Simulation summary

DFT (LDA) predicts that a neutral oxygen self-interstitial (O<sub>i</sub>) in hexagonal La<sub>2</sub>Si<sub>3</sub>O<sub>9</sub> [P6<sub>3</sub>/m] (28-atom cell) has a displacement d<sub>max</sub> of the most displaced host atom of 1.102 Å.
DFT-PBE gives copper incorporated on the zinc sublattice (CuZn) (site 1 of 5) in trigonal CdZn<sub>5</sub>O<sub>6</sub> [P3m1] (1 in 15) an a-axis length of 3.315 Å, a lattice constant c of 16.37 Å, a doped-site bond distance d<sub>avg</sub>, averaged over the 4 nearest neighbours of 2.000 Å and a lattice volume change on a per-atom basis of -0.158 %.
SevenNet-0 (machine-learned potential) gives triclinic ordered Ba<sub>1.5</sub>Sr<sub>0.5</sub>In<sub>2</sub>O<sub>5</sub> [P1] a formation energy per atom of -2.11 eV per atom.
DFT (LDA) gives a two-dimensional structure of rhombohedral ordered InSe<sub>0.5</sub>S<sub>0.5</sub> [R3m] (4 layers) (remark: doubtful) an ionisation energy of 5.55 eV.
DFT (r2SCAN) gives cadmium incorporated on the gallium sublattice (CdGa) in trigonal Sc<sub>2</sub>GaN<sub>3</sub> [P-3m1] (1 in 4) (remark: doubtful: the moment doesn't fit the electron count, so bands are partly filled on this k-mesh) a theoretical width of the largest electronic gap close to E<sub>F</sub> of 1.099 eV and a theoretical ε(lowest unoccupied) − ε(highest occupied) of 0.000 eV.
DFT-PBE predicts that the (10-10) surface of wurtzite CdSe [P63mc] (3.7 Å film) has a theoretical E<sub>gap</sub> of 1.73 eV. When bulk CdSe (α, P63mc) is measured, the band gap is 1.74 eV (298 K).
PET-MAD-S 1.6+D3(BJ) (machine-learned potential) predicts that trigonal Ga<sub>3</sub>Al<sub>3</sub>As<sub>2</sub>PSb<sub>3</sub> [P31m] has an incompressibility of 64 GPa.
DFT (r2SCAN) predicts that a neutral missing osmium atom (VOs) in orthorhombic OsB<sub>2</sub> [Pmmn] (24-atom cell) has a N(E) within ~0.4 eV of E<sub>F</sub> of 0.220 states/eV per atom.
DFT-PBE gives the tetragonal ErRuNiSi<sub>2</sub>(100) surface [I-4m2] (4.0 Å film) a surface energy σ of 1.75 J m⁻².
HSE06@PBE predicts that a two-dimensional structure of monoclinic ordered InSe<sub>0.75</sub>S<sub>0.25</sub> [C2/m] (2 layers) has a CBM depth below vacuum of 4.25 eV.
DFT (r2SCAN) gives Pt substituting for Pd in PdPb2 [I4/mcm] (12.5% Pt) an a-axis length of 6.946 Å, a lattice constant c of 5.904 Å, a doped-site bond distance d<sub>avg</sub>, averaged over the 10 nearest neighbours of 2.977 Å and a lattice volume change on a per-atom basis of 0.127 %.
optB86b-vdW gives trigonal Zr<sub>3</sub>SnS<sub>8</sub> [P-3m1] a theoretical E<sub>gap</sub> of 0.00 eV.
DFT (LDA) predicts that a neutral H interstitial in CuSe2 [Pnnm] (24-atom cell) has a N(E) within ~0.4 eV of E<sub>F</sub> of 0.411 states/eV per atom.
DFT (LDA) predicts that a two-dimensional structure of ordered TaPtS<sub>3</sub>Te<sub>0.5</sub>Se<sub>0.5</sub> (remark: doubtful: it includes the strain energy of another functional's geometry) has a mixing energy relative to isostructural TaPtS<sub>3</sub>Se and TaPtS<sub>3</sub>Te sheets of -1.271 meV atom⁻¹.
PBE+D3(BJ) predicts that gallium incorporated on the zinc sublattice (GaZn) in rhombohedral ZnSiSb<sub>2</sub> [R3m] (1 in 7) has a ΔE<sub>sub</sub> of -0.15 eV.
MACE-MPA-0 (machine-learned potential) gives the monoclinic W<sub>2</sub>MoGeSi<sub>5</sub>(010) surface [Cm] (4.6 Å film) a surface energy σ of 1.78 J m⁻².